First-principles data

DFT-LDA gives GaInSe2 in Pmma (remark: doubtful: it includes the strain energy of another functional's geometry) a formation energy per atom of -0.49 eV/atom. PET-OMat-S (machine-learned potential) gives Al4CuPt in C2/m a formation energy per atom of -0.54 eV/atom. r2SCAN meta-GGA predicts that Be2LiNaP2 in P-3m1 has a formation energy per atom of -0.61 eV/atom. r²SCAN+rVV10 predicts that SnNi2Zr in P63/mmc has a formation energy per atom of -0.55 eV/atom. PET-MAD-S 1.6 (machine-learned potential) gives a nanosheet of HfSbS4 in C2/m (1L) (remark: doubtful: it includes the strain energy of another functional's geometry) a formation energy per atom of -0.99 eV/atom. r2SCAN meta-GGA predicts that GaIn2Sc2N5 in Immm has a formation energy per atom of -0.82 eV/atom. GAM gives InCu2LaGe in P4/nmm (remark: doubtful: it includes the strain energy of another functional's geometry) a formation energy per atom of -0.24 eV/atom. PET-OMat-S (machine-learned potential) gives Zn3ZrSc in Cmcm a formation energy per atom of -0.30 eV/atom. r2SCAN meta-GGA predicts that Mg2Ge2Se3Te3 in Cm has a formation energy per atom of -0.43 eV/atom. MACE-MPA-0 (machine-learned potential) gives Zr6C3O2 in C2/m a formation energy per atom of -1.53 eV/atom. r2SCAN meta-GGA predicts that SnAg2BeTe3S in P1 has a formation energy per atom of -0.30 eV/atom. rev-vdW-DF2 predicts that NiTi2 in Fd-3m (remark: doubtful: it includes the strain energy of another functional's geometry) has a formation energy per atom of -0.29 eV/atom. In experiments on it, the formation enthalpy is -80.8 kJ/mol (cubic, 298 K). DFT (PBEsol) predicts that Zn3Cd2S4Se in Imm2 has a formation energy per atom of -0.71 eV/atom. PET-MAD-S 1.6 (machine-learned potential) predicts that Al4In3CdSc4Ag4 in Immm has a formation energy per atom of -0.31 eV/atom. PET-OMAD-S (machine-learned potential) predicts that In4HgAs4Se in R3m has a formation energy per atom of -0.21 eV/atom. HSE06 hybrid DFT gives TiTaNb2C3 in R3m (remark: doubtful: it includes the strain energy of another functional's geometry) a formation energy per atom of -0.76 eV/atom. r2SCAN meta-GGA gives FeAs4 in C2/m a formation energy per atom of -0.08 eV/atom. HSE06 hybrid DFT predicts that Sn3Y2La4N2 in Imm2 (remark: doubtful: it includes the strain energy of another functional's geometry) has a formation energy per atom of -1.13 eV/atom. DFT (PBEsol) gives α-Bi2O3 in P21/c a formation energy per atom of -1.29 eV/atom. As measured, it has a formation enthalpy of -573.9 kJ/mol. PET-OMAD-S (machine-learned potential) predicts that Sc2SbTe in P4/mmm has a formation energy per atom of -1.13 eV/atom. r²SCAN+rVV10 predicts that Ga4NiTi5 in P4/mmm has a formation energy per atom of -0.51 eV/atom. r2SCAN meta-GGA predicts that W5Ta2 in C2/m has a formation energy per atom of -0.09 eV/atom. GAM gives Sr5Sb4O15 in P-3m1 (remark: doubtful: it includes the strain energy of another functional's geometry) a formation energy per atom of -1.84 eV/atom. HSE06 hybrid DFT gives GaNi2Ca in P63/mmc (remark: doubtful: it includes the strain energy of another functional's geometry) a formation energy per atom of -0.38 eV/atom.